DFT results

crystal & space group & case & functional & remark & E_form [eV] \\
\hline
Sc₅Ni₂Bi & I4/mcm, tetragonal & neutral point defect Scᵢ, 32-atom supercell, referenced to the pure elements & DFT-HSE06 & doubtful: it includes the strain energy of another functional's geometry & 2.43 \\
AgCuPS₄ & I4̄, tetragonal & neutral point defect V_Ag, 35-atom supercell, referenced to the pure elements & DFT-PBEsol & - & 1.04 \\
InGa6Sb7 & P1 & neutral Sb vacancy (site 5 of 7), 28-atom cell, from the pure elements & DFT-HSE06 & doubtful: it includes the strain energy of another functional's geometry & 3.62 \\
BaCa₂LaNi & P4/mmm, tetragonal & neutral point defect La_Ba, 30-atom supercell, referenced to the pure elements & DFT (LDA) & doubtful: it includes the strain energy of another functional's geometry & 0.76 \\
YScCu & P31m, trigonal & neutral point defect V_Sc, 27-atom supercell, referenced to the pure elements & DFT-r2SCAN & - & 1.77 \\
Si4GeSn3 & P3m1 & neutral Ge vacancy, 32-atom cell, from the pure elements & DFT-r2SCAN & - & 1.60 \\
Ca₂Pt₄AgGa₃ & P4̄m2, tetragonal & neutral point defect Caᵢ, 40-atom supercell, referenced to the pure elements & PET-OMat-S (machine-learned potential) & - & 1.43 \\
AgInSe₂O₈ & C2/m, monoclinic & neutral point defect Seᵢ, 36-atom supercell, referenced to the pure elements & SevenNet-l3i5 (machine-learned potential) & - & 0.43 \\
ordered NiSe₁.₅S₀.₅ & - & neutral point defect V_S in a sheet, 36-atom supercell, referenced to the pure elements & DFT-HSE06 & doubtful: it includes the strain energy of another functional's geometry & 0.80 \\
Y8ZnTe4Se3 & R-3m & neutral Te interstitial, 32-atom cell, from the pure elements & TM & doubtful: it includes the strain energy of another functional's geometry & 0.46 \\
KNaSmNbO₅ & P4/nmm, tetragonal & neutral point defect Na_K, 36-atom supercell, referenced to the pure elements & DFT-PBEsol & - & 0.44 \\
YPt₂Al & R3̄m, rhombohedral & neutral point defect Al_Pt, 32-atom supercell, referenced to the pure elements & MACE-MPA-0 (machine-learned potential) & doubtful: the cell, or its vacuum, may be too small for this result & 1.02 \\